Task: estimate the PBEsol+D3(BJ) result for a sheet of H2CdO2 (space group P-3m1) (4 layers).
Answer: electron effective mass 0.27 m_e

Task: estimate the DFT-r2SCAN result for orthorhombic SnSi₂O₆ (space group C222).
Answer: electron effective mass 0.62 m_e

Task: estimate the DFT-r2SCAN result for Zn2CdHg3Te6 (space group Cm).
Answer: electron effective mass 0.04 m_e

Task: estimate the DFT-PBE result for rhombohedral Cd₄HgS₅ (space group R3m).
Answer: electron effective mass 0.08 m_e

Task: estimate the rVV10 result for ThSe3 (space group P21/m).
Answer: electron effective mass 0.39 m_e

Q: What does DFT (LDA) give for Sc2Ge2SeS4 (space group P3m1)?
A: The electron effective mass is 0.33 m_e.

Task: estimate the PBE+D3(BJ) result for an atomically thin sheet of monoclinic WSSe (space group Cm) (2L) (remark: doubtful).
Answer: electron effective mass 0.72 m_e

Task: estimate the TPSS result for orthorhombic Mg₃Cd₂BeZn₂S₈ (space group Cmm2).
Answer: electron effective mass 0.22 m_e

Q: What does DFT-PBE give for triclinic Na₄SeO₅ (space group P1̄)?
A: The electron effective mass is 0.50 m_e.

Q: What does DFT (LDA) give for In2SeS (space group R3m)?
A: The electron effective mass is 0.08 m_e.

Q: What does DFT-PBE give for tetragonal CuMg₂GaS₄ (space group I4̄2m)?
A: The electron effective mass is 0.21 m_e.

Q: What does PBE+D3(BJ) give for monoclinic Li₃Al₂GaS₆ (space group C2)?
A: The electron effective mass is 0.26 m_e.